First-principles data

- Ba<sub>2</sub>O<sub>6</sub>RuTl [#12]: HSE06 hybrid DFT theoretical electronic band gap 1.70 eV
- F<sub>5</sub>ORb<sub>2</sub>Ta [#107]: r2SCAN meta-GGA electron density-of-states effective mass 13 m₀, effective density of states at the conduction band edge at 300 K 1.2e+21 cm^-3, E<sub>CB2</sub> − E<sub>CB1</sub> 0.84 eV, hole effective mass m<sub>h</sub>* 39 m₀, m<sub>dh</sub>* 41 m₀, effective density of states for holes at T = 300 K 6.7e+21 cm^-3
- GePuRbS<sub>3</sub> [#11]: r²SCAN+rVV10 Pu spin moment magnitude (with SOC) 4.51 Bohr magnetons, spin contribution to the total magnetic moment with SOC 4.84 μB per formula unit
- HfCoIn [P-62m]: r2SCAN meta-GGA (ρλ)_max (worst transport axis) 32.1 ×10⁻¹⁶ Ω m², spin polarization of the current 20 %
- CrSe<sub>4</sub>V [#187]: r²SCAN+rVV10 hole eff. mass (ab plane) 1.8 m₀, effective mass of holes in the c direction 1.4 m₀
- MgPtSr [#129]: r2SCAN meta-GGA ε′(633 nm) -12, ε″(633 nm) 14
- ordered Hf<sub>0.5</sub>Ti<sub>0.5</sub>Si [#26]: r2SCAN meta-GGA imaginary part of the interband dielectric function at 0.5 eV 71, imaginary part of the interband dielectric function at 0.75 eV 47, imaginary part of the interband dielectric function at 1 eV 39, imaginary part of the interband dielectric function at 1.25 eV 31, imaginary part of the interband dielectric function at 1.5 eV 26, imaginary part of the interband dielectric function at 2 eV 17
- CrO<sub>4</sub>Sr [#63]: HSE06 hybrid DFT theoretical electronic band gap 3.89 eV [experiment: CrO4Sr (P21/c): band gap = 2.44 eV]
- Cu<sub>4</sub>GaZn<sub>5</sub> [#12]: r2SCAN meta-GGA (ρλ)_max (worst transport axis) 14.9 ×10⁻¹⁶ Ω m²
- C<sub>7</sub>H<sub>7</sub>IN<sub>2</sub>O<sub>3</sub> [#2]: HSE06 hybrid DFT theoretical direct band gap 2.38 eV, theoretical band gap with SOC 2.35 eV, theoretical direct band gap with SOC 2.37 eV
- In<sub>2</sub>Mg<sub>3</sub>Rh [#65]: r2SCAN meta-GGA (ρλ)_max (worst transport axis) 14.3 ×10⁻¹⁶ Ω m²
- BaBr<sub>6</sub>K<sub>2</sub> [#2]: r²SCAN+rVV10 theoretical electronic band gap 2.36 eV